With r2SCAN meta-GGA, we obtain for PdHf4C2 (Cmcm) an absorptive part of the interband relative permittivity at 0.5 eV of 44, an absorptive part of the interband relative permittivity at 0.75 eV of 40, an absorptive part of the interband relative permittivity at 1 eV of 31, an absorptive part of the interband relative permittivity at 1.25 eV of 27, an absorptive part of the interband relative permittivity at 1.5 eV of 21 and an absorptive part of the interband relative permittivity at 2 eV of 12. With r2SCAN meta-GGA, we obtain for Pt2Pd3 (I4/mmm) an absorptive part of the interband relative permittivity at 3 eV of 11 and an absorptive part of the interband relative permittivity at 5 eV of 4.3. Calculations on Au5SnGe (P4/mmm) with r2SCAN meta-GGA yield an absorptive part of the interband relative permittivity at 3 eV of 13 and an absorptive part of the interband relative permittivity at 5 eV of 4.8. Calculations on GaRu4Mn3 (Pmmm) with r2SCAN meta-GGA yield an absorptive part of the interband relative permittivity at 3 eV of 24 and an absorptive part of the interband relative permittivity at 5 eV of 9.1. With r2SCAN meta-GGA, we obtain for RuBaN3 (Cmcm) an absorptive part of the interband relative permittivity at 0.5 eV of 17, an absorptive part of the interband relative permittivity at 0.75 eV of 6.0, an absorptive part of the interband relative permittivity at 1 eV of 9.2, an absorptive part of the interband relative permittivity at 1.25 eV of 20, an absorptive part of the interband relative permittivity at 1.5 eV of 25 and an absorptive part of the interband relative permittivity at 2 eV of 13. Calculations on PbCl3 (Pmmn) with r2SCAN+rVV10 yield an absorptive part of the interband relative permittivity at 3 eV of 0.10 and an absorptive part of the interband relative permittivity at 5 eV of 3.8. With r2SCAN meta-GGA, we obtain for IrRh2 (P-3m1) an absorptive part of the interband relative permittivity at 3 eV of 16 and an absorptive part of the interband relative permittivity at 5 eV of 4.0. With r2SCAN meta-GGA, we obtain for SnTi3 (I4/mmm) an absorptive part of the interband relative permittivity at 3 eV of 14 and an absorptive part of the interband relative permittivity at 5 eV of 7.7.